Formula; Space group; Method; Result
SrCaN; R3m; r2SCAN+rVV10; "mean Bader effective charge QB of Sr 1.10 e; mean Bader effective charge QB of Ca 0.94 e; mean Bader effective charge QB of N -2.04 e"
Y₂Zn₅Al; Cmcm; r2SCAN; "mean Bader effective charge QB of Y 1.63 e; mean Bader effective charge QB of Zn -0.66 e; mean Bader effective charge QB of Al 0.02 e"
In₄GaBi₃; C2/m; r2SCAN+rVV10; "mean Bader effective charge QB of In 0.12 e; mean Bader effective charge QB of Ga -0.12 e; mean Bader effective charge QB of Bi -0.12 e"
AgAsSe; Pnma; r2SCAN+rVV10; "mean Bader effective charge QB of Ag 0.29 e; mean Bader effective charge QB of As 0.19 e; mean Bader effective charge QB of Se -0.47 e"
K6TaAs4; P63mc; r2SCAN+rVV10; "mean Bader effective charge QB of K 0.76 e; mean Bader effective charge QB of Ta 1.40 e; mean Bader effective charge QB of As -1.49 e"
NaAlSeS; I212121; r2SCAN; "mean Bader effective charge QB of Na 0.86 e; mean Bader effective charge QB of Al 2.30 e; mean Bader effective charge QB of Se -1.55 e; mean Bader effective charge QB of S -1.61 e"
Y2HfZn6; P6/mmm; r2SCAN; "mean Bader effective charge QB of Y 1.60 e; mean Bader effective charge QB of Hf 1.38 e; mean Bader effective charge QB of Zn -0.76 e"
La₄P₃Te; P6₃/mmc; r2SCAN+rVV10; "mean Bader effective charge QB of La 1.65 e; mean Bader effective charge QB of P -1.78 e; mean Bader effective charge QB of Te -1.28 e"
C₈H₄N₄S₂; P2₁/c; r2SCAN+rVV10; "mean Bader effective charge QB of C 0.53 e; mean Bader effective charge QB of H 0.10 e; mean Bader effective charge QB of N -1.26 e; mean Bader effective charge QB of S 0.22 e"
Ca₂Rh₅Si₄; Fmmm; r2SCAN; "mean Bader effective charge QB of Ca 1.45 e; mean Bader effective charge QB of Rh -1.11 e; mean Bader effective charge QB of Si 0.66 e"
Sr₂Rh₅As₄; Fmmm; r2SCAN; "mean Bader effective charge QB of Sr 1.44 e; mean Bader effective charge QB of Rh -0.40 e; mean Bader effective charge QB of As -0.22 e"
Sr₂Rh₂Si; C2/c; r2SCAN; "mean Bader effective charge QB of Sr 1.28 e; mean Bader effective charge QB of Rh -1.43 e; mean Bader effective charge QB of Si 0.30 e"
Hf₂RhZn; P4/mmm; r2SCAN; "mean Bader effective charge QB of Hf 1.44 e; mean Bader effective charge QB of Rh -1.92 e; mean Bader effective charge QB of Zn -0.95 e"
C₁₅H₁₃FN₂O; C2; r2SCAN+rVV10; "mean Bader effective charge QB of C 0.19 e; mean Bader effective charge QB of H 0.13 e; mean Bader effective charge QB of O -1.27 e; mean Bader effective charge QB of N -1.28 e; mean Bader effective charge QB of F -0.69 e"
Ni₂RuGa₃; P4/mmm; r2SCAN; "mean Bader effective charge QB of Ni -0.31 e; mean Bader effective charge QB of Ru -0.66 e; mean Bader effective charge QB of Ga 0.43 e"
Ca₄Ti₄O₁₁; P1; r2SCAN+U; "mean Bader effective charge QB of Ca 1.58 e; mean Bader effective charge QB of Ti 2.14 e; mean Bader effective charge QB of O -1.35 e"
WCr₂; Fd-3m; r2SCAN; "mean Bader effective charge QB of W -0.08 e; mean Bader effective charge QB of Cr 0.04 e"
Mg₂IrPt; Fm-3m; r2SCAN; "mean Bader effective charge QB of Mg 1.62 e; mean Bader effective charge QB of Ir -1.62 e; mean Bader effective charge QB of Pt -1.62 e"
Zr₂At₃Br₃; P-62m; r2SCAN+rVV10; "mean Bader effective charge QB of Zr 1.71 e; mean Bader effective charge QB of At -0.51 e; mean Bader effective charge QB of Br -0.63 e"
Ba2InSi; Amm2; r2SCAN; "mean Bader effective charge QB of Ba 1.15 e; mean Bader effective charge QB of In -1.00 e; mean Bader effective charge QB of Si -1.29 e"
CaMgAgIn; F-43m; r2SCAN; "mean Bader effective charge QB of Ca 1.31 e; mean Bader effective charge QB of Mg 1.43 e; mean Bader effective charge QB of Ag -1.23 e; mean Bader effective charge QB of In -1.51 e"
Rb₃Mn₂SnCl₉; P-3m1; r2SCAN+U+rVV10; "mean Bader effective charge QB of Rb 0.89 e; mean Bader effective charge QB of Mn 1.46 e; mean Bader effective charge QB of Sn 1.36 e; mean Bader effective charge QB of Cl -0.77 e"
BiVO₄; C2; r2SCAN; "mean Bader effective charge QB of Bi 2.06 e; mean Bader effective charge QB of V 2.26 e; mean Bader effective charge QB of O -1.08 e"
Ag₂HfTe₃; C2/m; r2SCAN+rVV10; "mean Bader effective charge QB of Ag 0.06 e; mean Bader effective charge QB of Hf 1.79 e; mean Bader effective charge QB of Te -0.64 e"